First-principles data

Within r²SCAN+U, MnB₂O₄ in Ama2, no. 40 is found to have a density of 3.95 g/cc.

Within r²SCAN, LiMoF4 in Cmmm is found to have a density of 4.27 g/cc and an E_coh of 4.58 eV per atom.